Computed values

tantalum selenide (Ta2Se3) [P2_1/m], -3% isotropic strain within the (010) plane by WC -> average DOS within approximately ±0.2 eV of the Fermi level 0.418 states/eV per atom